DFT results

DFT (r2SCAN) run on TaVHgC in P-3m1 finished: shear modulus = 76 GPa, Young's modulus = 195 GPa
DFT (r2SCAN) run on Ba2Sc7Hf2In3C3O2 in P4mm finished: shear modulus = 41 GPa, Young's modulus = 101 GPa
DFT (r2SCAN) run on In2Si2O7 in C2/m finished: shear modulus = 69 GPa, Young's modulus = 182 GPa
r2SCAN+rVV10 run on Cs2WO(O2)F4 in P1 finished: shear modulus = 10 GPa, Young's modulus = 28 GPa
DFT (r2SCAN) run on orthorhombic intermetallic Sc₂Zr₃In₁₀Pb₅ in F222 finished: shear modulus = 30 GPa, Young's modulus = 80 GPa
r2SCAN+rVV10 run on tetragonal rubidium potassium gold bromide Rb₄KAu₂Br₃ in P4/mmm finished: shear modulus = 12 GPa, Young's modulus = 29 GPa
r2SCAN+rVV10 run on Y2Mg2Si2Te in R3m finished: shear modulus = 19 GPa, Young's modulus = 52 GPa
r2SCAN+D4 run on trigonal copper(II) telluride (CuTe) in P3m1 finished: shear modulus = 10 GPa, Young's modulus = 29 GPa
r2SCAN+rVV10 run on Bi3ScS6 in P21/c finished: shear modulus = 26 GPa, Young's modulus = 69 GPa
DFT (r2SCAN) run on tetragonal intermetallic Fe₂MnSn in P4/mmm finished: shear modulus = 43 GPa, Young's modulus = 111 GPa
DFT (r2SCAN) run on B2 HfCo in Pm-3m finished: shear modulus = 85 GPa, Young's modulus = 216 GPa
DFT (r2SCAN) run on Mg2S2Cl3 in P-1 finished: shear modulus = 6 GPa, Young's modulus = 16 GPa
r2SCAN+rVV10 run on triclinic mercury hafnium bromide Hg₂HfBr₆ in P-1 finished: shear modulus = 9 GPa, Young's modulus = 22 GPa
r2SCAN+rVV10 run on tetragonal Re₃GeAs₆ in I4/mmm finished: shear modulus = 124 GPa, Young's modulus = 304 GPa
DFT (PBEsol) run on ZrSiO in P4/nmm finished: shear modulus = 120 GPa, Young's modulus = 296 GPa
DFT (r2SCAN) run on orthorhombic niobium arsenide (NbAs) in Pmmn finished: shear modulus = 95 GPa, Young's modulus = 240 GPa